| Formula | Space group | System | Theory | Remark | Result |
|---|---|---|---|---|---|
| Ba11Au12Bi12 | P6322 | - | r²SCAN | - | computed E_g 0.00 eV |
| Rb2C9 | P6/mmm | (0001) surface | r²SCAN | - | surface energy 0.08 J/m2 |
| YBiO3 | Pnma | - | r²SCAN | - | formation energy -2.54 eV per atom |
| tetragonal BaIr2P2 | I4/mmm, no. 139 | - | r2SCAN+rVV10 | - | bulk modulus B 114 GPa |
| orthorhombic Hf3CuO | Cmcm, no. 63 | - | r²SCAN | - | elongation of the Wulff shape 1; flatness of the equilibrium crystal shape 1.17; surface area fraction of the dominant form on the equilibrium crystal shape 23 %; Wulff-shape surface energy Σγ_hkl A_hkl/ΣA_hkl 1.85 J/m2; formation energy E_f of 5 nm NPs -0.975 eV per atom; degree of sphericity of the equilibrium crystal habit 0.94 |
| orthorhombic Zn2Ta2NF11 | Cmmm, no. 65 | - | HSE06 | - | volume 15.8 Å3/atom |
| tetragonal Ni7RhCu7Zn13Ge4 | P4mm, no. 99 | - | r2SCAN+rVV10 | - | volume 12.2 Å3/atom |
| monoclinic Rb3Sr2TaO6 | C2/m, no. 12 | - | r2SCAN+rVV10 | - | density 5.72 g/cc; formation energy with respect to competing phases 2 meV per atom; atomization energy per atom 5.30 eV per atom |
| monoclinic Cu7Au5(001) | C2/m, no. 12 | - | r²SCAN | - | E_vac − E_F 4.95 eV |
| orthorhombic Sr2BeAs2 | Pmmn, no. 59 | - | DD-RSH-CAM with spin-orbit coupling | - | computed E_g 0.57 eV |
| Na2Ca3(O2)4 | C2/c | - | derived from HSE06, and from the study of self-trapping (r2SCAN, with the carrier's self-interaction removed), with any spin-orbit correction | - | computed separation of the self-trapped hole level from the CBM (any SOC correction included in the gap) 1.85 eV |
| Cs3Ti8O16 | Cm | - | r²SCAN | - | formation energy -3.06 eV per atom |
| orthorhombic MgAlTaWN4 | Pmn2_1, no. 31 | - | r²SCAN | - | formation energy -1.22 eV per atom |
| tetragonal ordered Ga0.75Al0.25As | I-42m, no. 121 | - | the study of doping limits (r2SCAN, against HSE06's band edges) | - | VBM-referenced Fermi energy at the hole-doping limit -0.60 eV; n-type Fermi-level pinning position below the conduction band edge -0.20 eV |
| rhombohedral Ba4Sr5Mn8TiO27 | R-3m, no. 166 | - | HSE06 | - | computed direct band gap 3.70 eV |
| orthorhombic CsPt4Te2 | Cmmm, no. 65 | - | r²SCAN | - | net spin moment 0.00 μB/atom |
| tetragonal ordered Mg0.2Cd0.4Zn0.4Se | I-4m2, no. 119 | - | r2SCAN+rVV10 | - | volume 25.4 Å3/atom |
| monoclinic TlAgMgCdSe4 | Pc, no. 7 | - | r²SCAN | - | volume 28.4 Å3/atom |
| triclinic LiSc8(NH)(NH2)3F20 | P1, no. 1 | - | r²SCAN | - | net spin moment 0.00 μB/atom |
| tetragonal KAlF4 | P4/mbm, no. 127 | - | r2SCAN+rVV10 | - | self-trapped hole (STH) binding energy 2.09 eV; STH level depth 4.69 eV; self-trapped hole (STH) migration energy 0.42 eV |
| rhombohedral KSr3Ir6O19 | R3, no. 146 | neutral O-site vacancy | r²SCAN | - | vacancy-induced change in total magnetic moment 1.17 μ_B |
| LaSc(BO3)2 | P21 | - | HSE06 | - | computed E_g 6.31 eV |
| CaSc2HfTe6 | P-31m | - | r2SCAN+rVV10 | - | volume 31.1 Å3/atom |
| monoclinic Li2W5S12 | P2, no. 3 | - | r2SCAN+rVV10 | - | formation energy -0.90 eV per atom |
| Sr3AsCl3 | Pm-3m | - | r2SCAN+rVV10 | - | G 24 GPa; Young's modulus (Y) 58 GPa |
| NaBa4O4 | I4/m | - | HSE06 | - | computed direct band gap 1.47 eV |
| tetragonal Ca3MgTe4 | I4/mmm, no. 139 | - | r²SCAN | - | formation energy -1.67 eV per atom |
| Ac6WO12 | R-3 | (21-31) surface, against: Si | HSE06, as a correction to r2SCAN+rVV10 | about 0.3 eV less on a face of like energy | ionization energy (HSE06) 6.09 eV; HSE06 electron affinity 1.66 eV |
| tetragonal Li5Bi4S9 | I4/mmm, no. 139 | - | r2SCAN+rVV10 | - | G 31 GPa; Young's modulus (Y) 78 GPa |
| BC8 Sn | - | - | PBEsol | - | net spin moment 0.00 μB/atom |
| tetragonal Rb3Ca2F7 | I4/mmm, no. 139 | - | HSE06 | - | computed direct band gap 8.38 eV |
| rhombohedral Hf3Hg2C2 | R-3m, no. 166 | - | r²SCAN | - | density 13.79 g/cc; formation energy with respect to competing phases -5 meV per atom; atomization energy per atom 5.78 eV per atom; Fermi-level density of states 0.22 per eV per atom |